First-principles data

| Compound | System | Functional | Remark | Energy measured from the phase-separated perovskites 0.375 CaTiO3 + 0.625 CaSnO3 [meV per formula unit] |
|---|---|---|---|---|
| perovskite CaTiO3 with 5 Sn for Ti in 8 formula units | one quasi-random cell, stress-free | LDA | not checked against measurements | 39.8 |